Computed values

Compound, Symmetry, Functional, Remark, top zone-centre optical mode [1/cm]
Ca6ON2F3, No. 12, DFT-r2SCAN, has imaginary modes; without LO-TO splitting, 458